Simulation summary

We ran r2SCAN on Y<sub>4</sub>GaSe<sub>3</sub> (No. 221) and found that its ratio of absorption cross-section to particle volume for a small sphere suspended in water at wavelengths of 400 to 700 nm is 26 μm²/μm³ and its ratio of absorption cross-section to particle volume for a small sphere suspended in water at wavelengths of 700 to 1350 nm is 10 μm²/μm³.
When TiAs2-type HfSb<sub>2</sub> is calculated with r2SCAN, the ħω_p is 1.59 eV, the square root of the mean-square Fermi velocity is 3.86 ×10⁵ m/s, the electrical resistivity times electron MFP is 83.3 ×10⁻¹⁶ Ω m², the ω<sub>p</sub>,min is 1.20 eV, the max. plasma freq. is 1.89 eV and the ρλ product along the best axis is 62.9 ×10⁻¹⁶ Ω m².
We ran r2SCAN on Sr<sub>2</sub>Pt<sub>3</sub>AuSb<sub>4</sub> (No. 115) and found that its interband contribution to ε<sub>2</sub> at 0.5 eV is 48, its interband contribution to ε<sub>2</sub> at 0.75 eV is 37, its interband contribution to ε<sub>2</sub> at 1 eV is 31, its interband contribution to ε<sub>2</sub> at 1.25 eV is 22, its interband contribution to ε<sub>2</sub> at 1.5 eV is 18 and its interband contribution to ε<sub>2</sub> at 2 eV is 11.
We ran r2SCAN on Na<sub>3</sub>Cu(NO<sub>3</sub>)(P<sub>2</sub>O<sub>7</sub>)·3H<sub>2</sub>O (No. 11) and found that its electron effective mass m<sub>n</sub>* (density of states) is 21 m₀, its effective density of states for electrons at T = 300 K is 2.5e+21 cm^-3, its splitting between the lowest CB and the next like-spin CB is 1.24 eV, its hole effective mass m<sub>h</sub>* is 24 m₀, its effective hole mass for density of states calculations is 11 m₀ and its effective density of states at the valence band edge at 300 K is 9.5e+20 cm^-3.